First-principles data

| Crystal | Space group | System | Method | Remark | Result |
|---|---|---|---|---|---|
| ordered Al0.5In1.5O3 | R32 | ordered R3 structure with 38% unlike-atom pairs | LDA | - | formation energy -2.28 eV per atom |
| RuNi3Si8 | Cmmm | - | PBE | - | volume 13.8 Å³ per atom |
| IrVO4 | P-42_1m | - | PBE | - | formation energy -1.59 eV per atom |
| inverse spinel Cd2SnO4 | Imma | - | PBE | - | transverse speed of sound in a polycrystal 2.424 km/s; elastic Debye temperature 331.4 K |
| TiS | P-6m2 | - | PBE | doubtful | density of states within about 0.2 eV of the Fermi level 0.188 states/eV per atom |
| IrCoNiSi6 | I4mm | - | MACE-MPA-0 (machine-learned potential) | - | lowest optical phonon at the zone centre (negative if imaginary) 92.01 cm⁻¹ |
| SnZnO2 | P4mm | - | LDA | doubtful | electron effective mass 0.34 electron masses |
| MnFePtCo5 | Pmmm | uniaxial strain ε = -3.6% along [001] | r2SCAN | - | magnetic moment 1.91 μB per atom |